We ran r2SCAN on L12 ScIr3 (space group Pm-3m) and found that its elastic constant C44 is 179.3 GPa, its Poisson's ratio (Hill average) is 0.301, its longitudinal speed of sound in a polycrystal is 4.984 km/s, its transverse speed of sound in a polycrystal is 2.659 km/s and its elastic Debye temperature is 358.2 K. When NbTlNa$_2$O$_4$ (space group #121) is calculated with HSE06, the calculated band gap is 4.57 eV.